First-principles data

We ran r2SCAN on the Ca-Pt-Zn compound CaPt5Zn2 [I4/mmm, No. 139] and found that its total magnetic moment per atom is 0.00 μ_B/atom.

We ran r²SCAN+rVV10 on Ca3AsCl3 [Pm-3m, No. 221] and found that its total magnetic moment per atom is 0.00 μ_B/atom.